Calculated properties

When the isolated neutral Li–Hf diatomic system (interaction energy as a fraction of the bare internuclear repulsion, lowest state identified) is calculated with scalar-relativistic r²SCAN (remark: not checked against measurements; lacks spin-orbit coupling, which matters here), the interatomic screening function at 0.7 Å separation is 0.0273, the interatomic screening function at 0.8 Å separation is 0.0197, the interatomic screening function at 0.9 Å separation is 0.0142, the interatomic screening function at 1 Å separation is 0.0102, the interatomic screening function at 1.1 Å separation is 0.00725 and the interatomic screening function at 1.2 Å separation is 0.00520. We ran scalar-relativistic r²SCAN on the isolated neutral Pd–Sb diatomic system (interaction energy as a fraction of the bare internuclear repulsion, lowest state identified) (remark: not checked against measurements) and found that its interatomic screening function at 0.35 Å separation is 0.0923, its interatomic screening function at 0.4 Å separation is 0.0729, its interatomic screening function at 0.45 Å separation is 0.0593, its interatomic screening function at 0.5 Å separation is 0.0491, its interatomic screening function at 0.6 Å separation is 0.0336 and its interatomic screening function at 0.7 Å separation is 0.0225. When the isolated neutral Zn–Pb diatomic system (interaction energy as a fraction of the bare internuclear repulsion, lowest state identified) is calculated with scalar-relativistic r²SCAN (remark: not checked against measurements; lacks spin-orbit coupling, which matters here), the interatomic screening function at 1.1 Å separation is 0.00407, the interatomic screening function at 1.2 Å separation is 0.00281, the interatomic screening function at 1.3 Å separation is 0.00194, the interatomic screening function at 1.4 Å separation is 0.00134, the interatomic screening function at 1.5 Å separation is 0.000922 and the interatomic screening function at 1.6 Å separation is 0.000628. We ran scalar-relativistic r²SCAN on the isolated neutral F–Kr diatomic system (interaction energy as a fraction of the bare internuclear repulsion, lowest state identified) (remark: not checked against measurements) and found that its interatomic screening function at 0.15 Å separation is 0.345, its interatomic screening function at 0.2 Å separation is 0.268, its interatomic screening function at 0.25 Å separation is 0.214, its interatomic screening function at 0.3 Å separation is 0.169, its interatomic screening function at 0.35 Å separation is 0.135 and its interatomic screening function at 0.4 Å separation is 0.108. When the isolated neutral N–Ag diatomic system (interaction energy as a fraction of the bare internuclear repulsion, lowest state identified) is calculated with scalar-relativistic r²SCAN (remark: not checked against measurements), the interatomic screening function at 0.45 Å separation is 0.0870, the interatomic screening function at 0.5 Å separation is 0.0718, the interatomic screening function at 0.6 Å separation is 0.0473, the interatomic screening function at 0.7 Å separation is 0.0308, the interatomic screening function at 0.8 Å separation is 0.0203 and the interatomic screening function at 0.9 Å separation is 0.0137. We ran scalar-relativistic r²SCAN on the isolated neutral Cd–Te diatomic system (interaction energy as a fraction of the bare internuclear repulsion, lowest state identified) (remark: not checked against measurements) and found that its interatomic screening function at 2.4 Å separation is -4.43e-05 and its interatomic screening function at 2.6 Å separation is -5.35e-05. We ran scalar-relativistic r²SCAN on the isolated neutral S–Sb diatomic system (interaction energy as a fraction of the bare internuclear repulsion, lowest state identified) (remark: not checked against measurements) and found that its interatomic screening function at 0.25 Å separation is 0.183, its interatomic screening function at 0.3 Å separation is 0.147, its interatomic screening function at 0.35 Å separation is 0.117, its interatomic screening function at 0.4 Å separation is 0.0941, its interatomic screening function at 0.45 Å separation is 0.0767 and its interatomic screening function at 0.5 Å separation is 0.0636. We ran scalar-relativistic r²SCAN on the isolated neutral Y–Rh diatomic system (interaction energy as a fraction of the bare internuclear repulsion, lowest state identified) (remark: not checked against measurements) and found that its interatomic screening function at 0.3 Å separation is 0.124, its interatomic screening function at 0.35 Å separation is 0.0987, its interatomic screening function at 0.4 Å separation is 0.0800, its interatomic screening function at 0.45 Å separation is 0.0632, its interatomic screening function at 0.5 Å separation is 0.0506 and its interatomic screening function at 0.6 Å separation is 0.0341. We ran scalar-relativistic r²SCAN on the isolated neutral Ga–Ge diatomic system (interaction energy as a fraction of the bare internuclear repulsion, lowest state identified) (remark: not checked against measurements) and found that its interatomic screening function at 0.25 Å separation is 0.177, its interatomic screening function at 0.3 Å separation is 0.140, its interatomic screening function at 0.35 Å separation is 0.108, its interatomic screening function at 0.4 Å separation is 0.0842, its interatomic screening function at 0.45 Å separation is 0.0674 and its interatomic screening function at 0.5 Å separation is 0.0548. We ran scalar-relativistic r²SCAN on an isolated pair of neutral Rh and Lu atoms (lowest electronic state found, the interaction energy over the bare nuclei's repulsion) (remark: not checked against measurements) and found that its interatomic screening function at 1.4 Å separation is 0.000725, its interatomic screening function at 1.5 Å separation is 0.000388, its interatomic screening function at 1.6 Å separation is 0.000159, its interatomic screening function at 1.8 Å separation is -9.64e-05 and its interatomic screening function at 2 Å separation is -0.000200. We ran scalar-relativistic r²SCAN on the isolated neutral P–Zr diatomic system (interaction energy as a fraction of the bare internuclear repulsion, lowest state identified) (remark: not checked against measurements) and found that its interatomic screening function at 0.5 Å separation is 0.0674, its interatomic screening function at 0.6 Å separation is 0.0457, its interatomic screening function at 0.7 Å separation is 0.0329 and its interatomic screening function at 0.8 Å separation is 0.0246. We ran scalar-relativistic r²SCAN on the isolated neutral Sc–Pt diatomic system (interaction energy as a fraction of the bare internuclear repulsion, lowest state identified) (remark: not checked against measurements) and found that its interatomic screening function at 0.3 Å separation is 0.118, its interatomic screening function at 0.35 Å separation is 0.0920, its interatomic screening function at 0.4 Å separation is 0.0722, its interatomic screening function at 0.45 Å separation is 0.0571, its interatomic screening function at 0.5 Å separation is 0.0458 and its interatomic screening function at 0.6 Å separation is 0.0305. We ran scalar-relativistic r²SCAN on the isolated neutral Ru–Hg diatomic system (interaction energy as a fraction of the bare internuclear repulsion, lowest state identified) (remark: not checked against measurements) and found that its interatomic screening function at 0.4 Å separation is 0.0627, its interatomic screening function at 0.45 Å separation is 0.0491, its interatomic screening function at 0.5 Å separation is 0.0390, its interatomic screening function at 0.6 Å separation is 0.0258, its interatomic screening function at 0.7 Å separation is 0.0174 and its interatomic screening function at 0.8 Å separation is 0.0117. When the isolated neutral Ne–Mg diatomic system (interaction energy as a fraction of the bare internuclear repulsion, lowest state identified) is calculated with scalar-relativistic r²SCAN (remark: not checked against measurements), the interatomic screening function at 0.35 Å separation is 0.170, the interatomic screening function at 0.4 Å separation is 0.138, the interatomic screening function at 0.45 Å separation is 0.113, the interatomic screening function at 0.5 Å separation is 0.0940, the interatomic screening function at 0.6 Å separation is 0.0696 and the interatomic screening function at 0.7 Å separation is 0.0560. We ran scalar-relativistic r²SCAN on the isolated neutral Ga–In diatomic system (interaction energy as a fraction of the bare internuclear repulsion, lowest state identified) (remark: not checked against measurements) and found that its interatomic screening function at 0.3 Å separation is 0.128, its interatomic screening function at 0.35 Å separation is 0.100, its interatomic screening function at 0.4 Å separation is 0.0805, its interatomic screening function at 0.45 Å separation is 0.0647, its interatomic screening function at 0.5 Å separation is 0.0511 and its interatomic screening function at 0.6 Å separation is 0.0331. We ran scalar-relativistic r²SCAN on an isolated pair of neutral S and W atoms (lowest electronic state found, the interaction energy over the bare nuclei's repulsion) (remark: not checked against measurements; lacks spin-orbit coupling, which matters here) and found that its interatomic screening function at 0.9 Å separation is 0.0105, its interatomic screening function at 1 Å separation is 0.00728, its interatomic screening function at 1.1 Å separation is 0.00509, its interatomic screening function at 1.2 Å separation is 0.00352, its interatomic screening function at 1.3 Å separation is 0.00230 and its interatomic screening function at 1.4 Å separation is 0.00139.